Computed values

compound; space group; case; measured; theory; remark; result
YAgP; P-6m2; -; -; optPBE-vdW; without LO-TO splitting; maximum zone-center phonon frequency (no LO-TO splitting) 290 cm^-1
hexagonal Br1 H1 O1 Sr1; P63mc, No. 186; -; -; AM05; -; calculated electronic band gap 4.47 eV
ZnInAlSeTe3; P1; -; -; HSE12; -; "calculated Eg^dir 2.397 eV; reciprocal of the direction-averaged inverse hole effective mass 0.303 m0; polycrystalline shear modulus in the Voigt-Reuss-Hill approximation 19.44 GPa; VRH-averaged elastic modulus E 48.57 GPa; Poisson's ratio (Hill) 0.249; longitudinal wave speed cL in a polycrystal 3.361 km/s"
orthorhombic ordered GaP0.5Sb0.5; Pmc21, No. 26; -; -; TM; doubtful: the cell isn't fully relaxed; calculated electronic band gap 0.33 eV
orthorhombic Al2 Se2 Te1; Immm, No. 71; -; -; HSE; -; "calculated Eg^dir 0.932 eV; polycrystalline shear modulus in the Voigt-Reuss-Hill approximation 36.38 GPa; VRH-averaged elastic modulus E 89.30 GPa; Poisson's ratio (Hill) 0.227; longitudinal wave speed cL in a polycrystal 4.664 km/s; aggregate shear-wave velocity VS 2.770 km/s"
tetragonal Al1 Ca1 N3 Sr2; P4/mmm, No. 123; -; -; RPA@r2SCAN; -; E_f -0.76 eV/atom
cubic tricopper silicide (Cu3Si); Pm-3m, No. 221; cell parameters taken from Cu3Ge; -; HSE; -; calculated electronic band gap 0.00 eV
trigonal Au3 Mg2 Sb1; P-3m1, No. 164; -; -; PET-MAD-S 1.6 (machine-learned potential); -; E_f -0.35 eV/atom
cubic ordered LiTa0.75Nb0.25O3; Im-3m, No. 229; -; -; HISS; -; calculated Eg^dir 4.315 eV
SbF3; Ama2; at 2 GPa; -; DD-RSH-CAM; -; calculated Eg^dir 7.873 eV
La2Al2Se3S; Pm; -; -; r²SCAN; doubtful: the cell and its end members may not have kept one structure; enthalpy of mixing ΔH_mix from the Pmn21 end members LaAlSe2 and LaAlS2 9.761 meV/atom
monoclinic Cl5 F3 Ni2; Cm, No. 8; cell parameters taken from Pd2Cl5F3; -; r²SCAN; without LO-TO splitting; maximum zone-center phonon frequency (no LO-TO splitting) 663 cm^-1
monoclinic ordered NbAs0.5P0.5; Pc, No. 7; applied [100]–[010] shear of +3.6%; -; PET-OMat-S+D3(BJ) (machine-learned potential); -; "E_strain 4.633 meV/atom; τ_shear 2.513 GPa"
LaPtSbO6; P312; -; -; QSGW; -; calculated electronic band gap 5.34 eV
Hf2ZrGa3; Cmmm; +0.75% biaxial strain in the (001) plane; -; r²SCAN; -; "cell parameter a 4.278 Å; length of lattice vector b 12.87 Å; cell parameter along the c axis 4.011 Å; crystal density 9.888 g/cm3; average nearest-neighbor distance ⟨dNN⟩ 2.920 Å; shortest center-to-vertex distance in the Zr coordination polyhedron 2.932 Å"
rhombohedral I1 Li1 Pb1 Se1; R3m, No. 160; -; -; rMS-RPBEl; -; reciprocal of the direction-averaged inverse hole effective mass 0.797 m0
rhombohedral Al2 As3 Ga3 N2; R3m, No. 160; -; -; r²SCAN; -; density of states N(E) averaged over approximately EF ± 0.2 eV 0.089 states/eV per atom
tetragonal Au3 Bi2 In1; I4/mmm, No. 139; -; -; HSE; -; calculated electronic band gap 0.00 eV
MgHg2BeTe4; P-4m2; -; -; GGA-PBEsol; -; "C13 37.30 GPa; C33 60.27 GPa; C44 19.60 GPa; Poisson's ratio (Hill) 0.341; longitudinal wave speed cL in a polycrystal 3.191 km/s; aggregate shear-wave velocity VS 1.569 km/s"
orthorhombic C3 Ti4; Cmmm, No. 65; -; -; GFN1-xTB (tight binding); -; volume 11.1 Å³/atom
orthorhombic ordered Ti0.5Zr0.5B; Amm2, No. 38; cell parameters taken from TiTaB2; -; vdW-DF-cx; -; "density of states N(E) averaged over approximately EF ± 0.2 eV 0.682 states/eV per atom; average electron speed at the Fermi level 3.285 10⁵ m/s"
SrZnInGa2; C2; -; -; GGA-PBEsol; -; volume 21.7 Å³/atom
rhombohedral Ag1 Se2 Tl1; R-3m, No. 166; -; -; LDA; -; "density of states N(E) averaged over approximately EF ± 0.2 eV 0.660 states/eV per atom; average electron speed at the Fermi level 5.385 10⁵ m/s"
orthorhombic bismuth trifluoride (BiF3); Cmcm, No. 63; -; BiF3 (cubic, Fm-3m): refractive index 1.74 (at 589 nm); r²SCAN; -; "average electronic part of the relative permittivity 3.404; n∞ (orientational average) 1.845"